Simulation summary

At the r²SCAN+rVV10 level, 2H-MoS2 (P63/mmc) with Si on 2.08% of the S sites (7.7×10²⁰ cm⁻³) (bulk layered crystal, periodic array of neutral dopants, at the undoped r2SCAN+rVV10 lattice) (remark: not checked against measurements) shows an average linear lattice strain if the cell were allowed to relax of -0.156 %, a lattice strain parallel to c on releasing the cell constraint of -1.013 %, an in-plane lattice strain (⊥ c) on relaxing the cell of 0.273 %, a linear lattice strain per unit dopant concentration of -2.03 Å3 and a theoretical band gap change due to dopant-induced lattice strain alone of -0.059 eV.
At the BEEF-vdW on rescaled rev-vdW-DF2 geometries level, Rh incorporated at one Si lattice site in the surface plane of NiSi(111) with mixed Ni–Si termination (off-site relaxation of Rh, indices for a cell with b < a < c) (remark: the same calculation in rev-vdW-DF2 missed its lab check on pure metals; a host atom moved far off its site) shows a substitutional energy of Rh at the Si site (μ_Rh and μ_Si from the pure solids) of 0.39 eV and a segregation energy E<sub>seg</sub> with respect to the same type of site at a depth of 4.9 Å (negative if this site is favoured) of -1.04 eV.
According to rev-vdW-DF2, the band of the antisymmetric C-H stretch of CH2 bonded to two C (one mode per cell) at the reacting site after the step O-H* + Ru(EtCp)(dmpd) → O-Ru(EtCp)* + Hdmpd (dmpd = 2,4-dimethylpentadienyl) on HfO<sub>2</sub>(-111) (monoclinic, hydroxylated, terminal OH 2.3/nm², bridging OH 2.3/nm²) (1.3 nm² surface cell) (remark: not checked against measurements; the product may have lower forms) has an infrared intensity I<sub>⊥</sub> (per cell, field perpendicular to the surface plane) of 0.4 km/mol.
According to HSE06, Y<sub>Ti</sub> in anatase titanium dioxide (μ<sub>i</sub> = μ<sub>i</sub>(pure element) for every species) (remark: a hybrid suits this metal reservoir poorly; not checked against measurements) has a formation energy with the Fermi level at midgap of 1.42 eV, a favored charge state for the Fermi level at the gap center of -1 e, a formation energy at the VBM for charge state +2 of 0.16 eV, a formation energy at the VBM for charge state +1 of 1.04 eV and a formation energy at the VBM for charge state -1 of 3.25 eV.